Ni2Ga2Al (P-3m1), (0001) surface, no spin by r2SCAN -> work function 4.6 eV
lithium titanium nitride (Li9Ti20N30) (C2) by r2SCAN -> volumetric mass density 4.27 g/cm3, energy relative to competing phases 58 meV/atom, cohesive energy Ec 5.83 eV/atom, N(EF) 0.14 per eV per atom
copper(II) selenate (P-1) by r²SCAN+U+rVV10 -> volume per atom 12 Å³/atom
platinum bismuth antimonide (Pt3Bi2Sb) (Cmcm), (100) slab by r2SCAN (remark: on (100), nearest to Pt) -> H2S dissociation barrier starting from the gas-phase molecule at the r2SCAN level 0.02 eV, H2S dissociation barrier relative to the adsorbed molecule at the r2SCAN level 0.35 eV, r2SCAN transition-state energy for H2S dissociation 0.02 eV, final-state energy for H2S dissociation onto adjacent sites (r2SCAN) -0.47 eV
Li3CuMgBeAl4Se2S8 (P1) by r2SCAN -> bulk modulus K 57 GPa
scandium hafnium nitride (ScHf5N3) (C2/m), (10-1) slab by r2SCAN -> work function 3.5 eV
Ca24PdSn3O30(O2) (P4mm), (102) slab by r2SCAN (remark: perhaps lowered by a distortion) -> surface energy per unit area 1.2 J m⁻²
Ag2Nb13S24 (P3m1) by r2SCAN -> formation enthalpy -1.2 eV/atom
SrAs2O6 (P-31m), ion: Mn2+, site: Sr by r²SCAN+U, scaled to measurement -> Mn²⁺ emission energy (r2SCAN+U) 2.56 eV
CsSr3Mg7Al9N16 (P1) by r2SCAN -> formation enthalpy -1.2 eV/atom
scandium hafnium zirconium nitride (ScHfZr2N4) (R-3m), interstitial hydrogen atom by r2SCAN -> binding energy (BE) of one additional H atom -1.37 eV, excess volume of the cell with one added H atom over the pristine cell 3.0 Å^3, H-induced change in net cell magnetic moment (one atom added) 0.00 μ_B
wurtzite CuI (P63mc) by HSE06 -> computed band gap 2.6 eV [expt.: CuI (sphalerite, F-43m): band gap 3.06 eV (298 K)]
Ca16La7ZnSb8O48 (P1) by r²SCANh (remark: the magnetic order is undecided) -> maximum local magnetic moment 0.71 μ_B, saturation magnetisation μ_0M_s 0.01 T
beryllium gallium vanadium nitride (Be2GaVN4) (I-42m) by r2SCAN -> volume per atom 9 Å³/atom
Ba2YO3 (P4/nmm) by r²SCAN+rVV10 -> bulk modulus K 45 GPa
potassium sodium tin sulfide (K3NaSn2S6) (C2/m) by r²SCAN+rVV10 -> total magnetic moment per atom 0.0 Bohr magnetons per atom
Sb5AsTe3 (P3m1) by r²SCAN+rVV10 -> total magnetic moment per atom 0.0 Bohr magnetons per atom
Ba7Sr16CdFe16N32 (P1) by r2SCAN -> volume per atom 19 Å³/atom
Rb3Y3Se4S2 (Cmcm), carriers: holes by HSE06 with spin-orbit coupling where it matters, averaged at 300 K, over all directions -> average effective mass of holes with the HSE06 hybrid functional 0.80 mₑ
vacancy-ordered double perovskite cesium hexaiodotellurate by r2SCAN -> bulk modulus K 10 GPa
BaH2S4 (P21) by rev-vdW-DF2 -> formation enthalpy -0.7 eV/atom
CHP (R3m) by r²SCAN+rVV10 -> computed band gap 3.0 eV
Ti4WSi5As5 (P4/n) by r2SCAN -> modulus of elasticity in shear 107 GPa, tensile modulus 257 GPa
W2Ni7Pd (C2/m), element: Pd by r2SCAN -> surface energy of the most stable facet and termination 2.06 J m⁻², WF of the most easily formed facet in its most stable termination 4.95 eV, palladium share of the lowest-energy facet viewed down the surface normal 42 %